{"formula": "P21/c HfO2 with 6.25% of the cations replaced by Ce", "case": "clamped to the polar phase's (111) plane at +3% biaxial strain, in its own lowest orientation, one quasi-random Hf30Ce2O64 cell", "xc": "DFT-LDA", "remark": "not checked against measurements", "energy relative to the polar Pca21 film [meV per formula unit]": -46.0}